Simulation summary

When SrCa3Zr4N8 (#12) is calculated with r2SCAN (remark: doubtful: the cell and its end members may not have kept one structure), the mixing energy relative to CaZrN2 and SrZrN2 in the Imma structure is 31.64 meV/atom.
When a (11-20) slab of YSeF (yttrium selenide fluoride) (#194) (thickness t = 3.9 Å) is calculated with r2SCAN, the electron affinity χ is 4.8 eV.
When Cd2ZnO3 (Imm2) is calculated with r2SCANh, the calculated largest E_g near the Fermi energy is 0.983 eV and the calculated HOMO-LUMO gap is 0.983 eV.
When a Bi dopant on a Se site in Ba2Ag2SeTeF2 (#99) (sublattice concentration 1/4) is calculated with PBEsol, the calculated largest E_g near the Fermi energy is 1.008 eV and the calculated HOMO-LUMO gap is 0.000 eV.
We ran HISS on the Ti5NiGa4(110) surface (#123) (thickness t = 5.9 Å) (remark: doubtful) and found that its N(E) within ~0.2 eV of E_F is 0.429 states/eV per atom.
When a Ru dopant on a Nb site in 1T-niobium(IV) sulfide (sublattice concentration 1/9) is calculated with rVV10, the N(E) within ~0.4 eV of E_F is 0.431 states/eV per atom.
We ran PET-MAD-S 1.6 (machine-learned potential) on ZrTi2MoGe2 (#99) and found that its mean atomic volume is 17 A^3/atom.
When an Au dopant on a Pt site in Ca2Pt3Sn (#166) (sublattice concentration 1/12) is calculated with PET-OMat-S (machine-learned potential), the substitution energy is 0.6 eV.
When the PtSn2(010) surface (#14) (thickness t = 13.1 Å) is calculated with r2SCAN, the surface energy γ is 0.8 J m-2.
When a thin (10-10)-oriented layer of Ca6AuSb2 (approximately 14 Å thick, indexed in the ordered unit cell, with Sr on the outermost Ca sites) is calculated with PBEsol, the N(E) within ~0.2 eV of E_F is 0.459 states/eV per atom.
We ran LDA on AuAl (#193) and found that its N(E) within ~0.4 eV of E_F is 0.214 states/eV per atom.
We ran r2SCAN on a neutral Te vacancy (next to 2 V and 1 Zr) in a sheet of Zr2VTe6 (27-atom cell) and found that its N(E) within ~0.4 eV of E_F is 0.345 states/eV per atom, its DOS spin polarization near E_F is 54.26 % and its largest atomic spin magnetic moment is 2.100 μ_B.